Calculated properties

When the gas-phase oxygen atom transfer reaction WO2Cl2 + CO → WOCl2 + CO2 is calculated with ωB97X-D3(BJ), the partial atomic charge (Hirshfeld) on W in product 1 is 0.61 e, the r_C–O (new bond in product 2) is 1.16 Å, the Mayer's bond order for the new carbon-oxygen bond in the second-listed product is 2.11 and the Hirshfeld partial charge q(C) in the second product is 0.35 e.